Computed values

The band of the Si-O stretch of OH bonded to Si (mixed with the motion of the slab's own bonds; the lower in wavenumber of 2 such; one mode per cell) at the reacting site before the step O-HfCl3* + H2O → O-HfCl2(OH)* + HCl (earlier: HfCl4 binds at O-H and loses Cl as HCl) on α-cristobalite SiO2(101) with 4.9 single silanols per nm² (1.6 nm² cell) was studied in rev-vdW-DF2 (remark: not checked against measurements), where its infrared intensity (per cell, field normal to the surface) equals 21 km/mol.
The band of the antisymmetric deformation of CH3 bonded to Si (2 modes per cell) at the reacting site after the step SiH3CH3(g) → SiH2CH3* + H* (at two bonded surface atoms (bare Ge and bare Ge)) on otherwise H-passivated (110) surface of Si (1.3 nm² supercell) was studied in PBEsol (remark: not checked against measurements; the product may have lower forms; rough, from few k-points), where its infrared intensity (per cell, summed over both in-plane directions) equals 9.8 km/mol.
Within rev-vdW-DF2, the band of the symmetric N-H stretch of NH2 bonded to Hf (3 modes per cell) at the reacting site after the step N-HfCl(NH2)2* + NH3 → N-Hf(NH2)3* + HCl (earlier: HfCl4 binds at N-H and loses Cl as HCl, then NH3 replaces the grafted group's Cl with NH2, releasing HCl (twice)) on β-Si₃N₄(0001) covered with NH₂ (6.0 nm⁻²) and NH (6.0 nm⁻²) (1.5 nm² supercell) (remark: not checked against measurements; the product may have lower forms) is found to have an infrared intensity (per cell, field normal to the surface) of 0.3 km/mol.
The band of the symmetric N-C stretch of CH2 bonded to C and N (mixed with the N-Si stretch of SiH2 bonded to N and O; rock of CH3 bonded to C; the lower in wavenumber of 2 such; one mode per cell) at the reacting site before the step O-SiH2(NEt2)* + H2O → O-SiH2(OH)* + HNEt2 (earlier: SiH2(NEt2)2 binds at O-H and loses NEt2 as HNEt2) on amorphous InGaZnO4 with 6.9 OH per nm² (1.2 nm² cell) was studied in PBEsol (remark: not checked against measurements; one small patch, and a learned potential made the glass; rough, from few k-points), where its infrared intensity (per cell, summed over both in-plane directions) equals 0.9 km/mol.
Within rev-vdW-DF2, the band of the symmetric N-C stretch of CH3 bonded to N (one mode per cell) at the reacting site after the step SiMe3(NMe2) → SiMe3* + NMe2* on clean (100) face of germanium with p(2×2)-ordered buckled dimers (1.3 nm² supercell) (remark: not checked against measurements; the product may have lower forms) is found to have an infrared intensity (per cell, field normal to the surface) of 13 km/mol.
The band of the bend of OH bonded to three Al (mixed with the antisymmetric Al-O stretch of OH bonded to three Al; the lower in wavenumber of 2 such; 7 modes per cell) on chlorinated α-Al2O3(0001), with 5.1 terminal Cl and 5.1 bridging OH per nm² (1.4 nm² cell) was studied in PBEsol (remark: not checked against measurements; less sure, as it couples to atoms that were held), where its infrared intensity (per cell, field normal to the surface) equals 260 km/mol.
The band of the O-H stretch of OH bonded to Hf (one mode per cell) at the reacting site before the step O-H* + TaCl5 → O-TaCl4* + HCl on hydroxylated m-HfO₂(-111) with 2.3 terminal and 2.3 bridging OH groups per nm² (1.3 nm² supercell) was studied in r²SCAN+rVV10 (remark: not checked against measurements), where its infrared intensity (per cell, field normal to the surface) equals 13 km/mol.
The band of the bend of GaH bonded to three N (mixed with the antisymmetric Ga-N stretch of NH bonded to three Ga; skeletal bend at NH bonded to three Ga; one mode per cell) at the reacting site before the step H* + H* → H2(g) (at two bonded surface atoms (Ga-H and N-H)) on otherwise clean GaN(10-10) (1.3 nm² supercell) was studied in rev-vdW-DF2 (remark: not checked against measurements), where its infrared intensity (per cell, field normal to the surface) equals 5.5 km/mol.
The band of the skeletal bend at C bonded to three C and Ru (mixed with the C-C stretch of CH2 bonded to two C; skeletal bend at CH bonded to two C and Ru; the lower in wavenumber of 2 such; one mode per cell) at the reacting site after the step Ru(EtCp)2 → C14H17Ru* + H* (Ru(EtCp)2 dissociates at a C-H bond of an ethyl's CH3) on bare Ir(111) (1.0 nm² cell) was studied in PBEsol (remark: not checked against measurements; the product may have lower forms), where its infrared intensity (per cell, field normal to the surface) equals 0.0 km/mol.
The band of the in-plane vibration of H bonded to three Mo (mixed with the up-and-down vibration of H bonded to three Mo; the 2nd highest in wavenumber of 3 such; one mode per cell) at the reacting site after the step SiH3* → SiH2* + H* (earlier: SiH4 dissociates at its bond to H) on bare Mo(110) (1.1 nm² cell) was studied in PBEsol (remark: not checked against measurements; the product may have lower forms), where its infrared intensity (per cell, field normal to the surface) equals 0.0 km/mol.
Within PBEsol, the band of the symmetric Ti-F stretch of F bonded to two Ti (mixed with the motion of the slab's own bonds; 6 modes per cell) on fluorinated rutile TiO2(110), with 5.2 terminal F and 5.2 bridging F per nm² (1.1 nm² cell) (remark: not checked against measurements; one of several forms of this termination; less sure, as it couples to atoms that were held) is found to have an infrared intensity (per cell, field normal to the surface) of 63 km/mol.
The band of the O-H stretch of OH bonded to three La (one mode per cell) at the reacting site after the step O-H* + HfCl4 → O-HfCl3* + HCl on hydroxylated hexagonal La2O3(0001), with 10.0 OH per nm² (1.2 nm² cell) was studied in rev-vdW-DF2 (remark: not checked against measurements; one of several forms of this termination; the product may have lower forms), where its infrared intensity (per cell, field normal to the surface) equals 15 km/mol.
The band of the antisymmetric Ru-O stretch of O bonded to three Ru and Ti (one mode per cell) at the reacting site after the step TiCl4 → TiCl3* + Cl* on Ru(0001) covered by a quarter monolayer of hcp-hollow O in a (2×2) structure (1.0 nm² supercell) was studied in PBEsol (remark: not checked against measurements; the product may have lower forms), where its infrared intensity (per cell, field normal to the surface) equals 0.1 km/mol.
The band of the symmetric N-C stretch of CH3 bonded to N (mixed with the rock of CH3 bonded to N; one mode per cell) at the reacting site after the step SiMe3(NMe2) → SiMe3* + NMe2* on Al(111) with no preadsorbed species (1.1 nm² supercell) was studied in r²SCAN+rVV10 (remark: not checked against measurements; the product may have lower forms), where its infrared intensity (per cell, field normal to the surface) equals 21 km/mol.